## cobalt distannide in #140
vdW-DF3-opt2 results
electronic DOS in a window of about ±0.2 eV centered on the Fermi energy: 0.508 states/eV per atom

## UHg$_2$ in #191
DFT (r2SCAN) results
electronic DOS in a window of about ±0.2 eV centered on the Fermi energy: 0.646 states/eV per atom
avg. Fermi velocity v$_F$: 3.480 10⁵ m/s
spin polarisation in the vicinity of the Fermi level: 45.73 %
largest local spin magnetic moment μ$_{spin}$: 3.046 Bohr magnetons

## TiNbMo5 in Fmm2, +1% uniaxial strain along [010]
DFT (PBEsol) results
electronic DOS in a window of about ±0.2 eV centered on the Fermi energy: 0.813 states/eV per atom
strain-induced change in total energy: 1.134 meV per atom
uniaxial stress σ (positive in tension): 2.445 GPa

## LaAuGa2Al4 in P4/mmm
vdW-DF-C09 results
electronic DOS in a window of about ±0.2 eV centered on the Fermi energy: 0.253 states/eV per atom

## rocksalt hafnium(III) nitride in #225, +2.4% uniaxial strain along [111]
DFT (r2SCAN) results
electronic DOS in a window of about ±0.2 eV centered on the Fermi energy: 0.298 states/eV per atom
avg. Fermi velocity v$_F$: 10.78 10⁵ m/s
strain-induced change in total energy: 6.752 meV per atom
uniaxial stress σ (positive in tension): 7.825 GPa

## Ag$_3$In in #139, +1.6% uniaxial strain along [001], other dimensions held
DFT (LDA) results
electronic DOS in a window of about ±0.2 eV centered on the Fermi energy: 0.308 states/eV per atom
avg. Fermi velocity v$_F$: 12.06 10⁵ m/s

## trigonal CoPtNiSi6 in P3m1
hybrid DFT (HSE06) results
electronic DOS in a window of about ±0.2 eV centered on the Fermi energy: 0.124 states/eV per atom

## V$_3$Cr$_3$Ge$_2$ in #155
hybrid DFT (HSE06) results
electronic DOS in a window of about ±0.2 eV centered on the Fermi energy: 0.360 states/eV per atom

## VAg3 in Pm-3m
TM results
electronic DOS in a window of about ±0.2 eV centered on the Fermi energy: 0.576 states/eV per atom
avg. Fermi velocity v$_F$: 3.912 10⁵ m/s
spin polarisation in the vicinity of the Fermi level: 17.47 %
largest local spin magnetic moment μ$_{spin}$: 2.597 Bohr magnetons

## Nb$_2$MoNi in #225, on the lattice of Nb2MoRu
SOGGA11 results
electronic DOS in a window of about ±0.2 eV centered on the Fermi energy: 1.220 states/eV per atom
avg. Fermi velocity v$_F$: 3.156 10⁵ m/s
polycrystalline shear modulus in the Voigt-Reuss-Hill approximation: 45.96 GPa
VRH Young's modulus: 126.4 GPa
second-order elastic constant C$_{11}$: 220.3 GPa
second-order elastic constant C$_{12}$: 144.0 GPa

## HfTiSSe$_3$ in #6, +1.5% shear strain between [010] and [100]
rev-vdW-DF2 results
electronic DOS in a window of about ±0.2 eV centered on the Fermi energy: 0.182 states/eV per atom
strain-induced change in total energy: 0.223 meV per atom
stress in shear: 0.209 GPa

## Pt5CuAl4 in P4/mmm, on the lattice of Ni5CuAl4
PBEsol+SOC results
electronic DOS in a window of about ±0.2 eV centered on the Fermi energy: 0.346 states/eV per atom

## TaNbPd$_4$ in #65, -1% biaxial strain in the (001) plane
BEEF-vdW results
electronic DOS in a window of about ±0.2 eV centered on the Fermi energy: 0.664 states/eV per atom

## Mn2InGe in P4/mmm
DFT (r2SCAN) results
remark: doubtful: it relaxed to a cell whose proportions differ from the given one's by over 8%
electronic DOS in a window of about ±0.2 eV centered on the Fermi energy: 0.769 states/eV per atom
avg. Fermi velocity v$_F$: 4.129 10⁵ m/s
spin polarisation in the vicinity of the Fermi level: -42.51 %
largest local spin magnetic moment μ$_{spin}$: 3.795 Bohr magnetons

## Ta$_2$W$_3$N$_5$ in #38, +2% biaxial strain in the (001) plane
vdW-DF-cx results
electronic DOS in a window of about ±0.2 eV centered on the Fermi energy: 0.429 states/eV per atom

## elemental ruthenium, +0.75% uniaxial strain along [11-20]
DFT (r2SCAN) results
electronic DOS in a window of about ±0.2 eV centered on the Fermi energy: 0.788 states/eV per atom
avg. Fermi velocity v$_F$: 6.651 10⁵ m/s
strain-induced change in total energy: 1.144 meV per atom
uniaxial stress σ (positive in tension): 3.815 GPa

## MnFe3Si4 in R3
DFT (PBEsol) results
electronic DOS in a window of about ±0.2 eV centered on the Fermi energy: 0.784 states/eV per atom
spin polarisation in the vicinity of the Fermi level: -21.00 %

## A15 Ta$_3$Sn, +1% uniaxial strain along [111]
DFT (PBEsol) results
electronic DOS in a window of about ±0.2 eV centered on the Fermi energy: 1.146 states/eV per atom
strain-induced change in total energy: 0.608 meV per atom
uniaxial stress σ (positive in tension): 0.843 GPa

## beta-chromium heminitride, +3% uniaxial strain along [1-100], other dimensions held
DFT (r2SCAN) results
electronic DOS in a window of about ±0.2 eV centered on the Fermi energy: 1.019 states/eV per atom
uniaxial stress σ (positive in tension): 13.85 GPa

## Sc$_3$Pd$_2$GaSn$_3$ in #174
vdW-DF-C09 results
electronic DOS in a window of about ±0.2 eV centered on the Fermi energy: 0.573 states/eV per atom

## MoRh$_4$ in #139
hybrid DFT (HSE06) results
remark: doubtful
electronic DOS in a window of about ±0.2 eV centered on the Fermi energy: 0.630 states/eV per atom

## Zr2V2C3N in R-3m, on the lattice of Ti2V2C3N
DFT (PBEsol) results
electronic DOS in a window of about ±0.2 eV centered on the Fermi energy: 0.381 states/eV per atom
polycrystalline shear modulus in the Voigt-Reuss-Hill approximation: 234.4 GPa
VRH Young's modulus: 603.5 GPa
second-order elastic constant C$_{11}$: 757.0 GPa
second-order elastic constant C$_{12}$: 250.6 GPa
second-order elastic constant C$_{13}$: 392.7 GPa

## Ti$_3$Hf$_3$C$_4$ in #156
hybrid DFT (HSE06) results
electronic DOS in a window of about ±0.2 eV centered on the Fermi energy: 0.236 states/eV per atom

## CrCo$_2$PtN in #123
DFT (PBEsol) results
electronic DOS in a window of about ±0.2 eV centered on the Fermi energy: 1.312 states/eV per atom
spin polarisation in the vicinity of the Fermi level: 9.40 %
largest local spin magnetic moment μ$_{spin}$: 1.431 Bohr magnetons
magnetocrystalline anisotropy energy (MAE, easy axis positive): 1.300 meV per atom
MAE per unit volume (positive for easy-axis anisotropy): 19.48 MJ/m³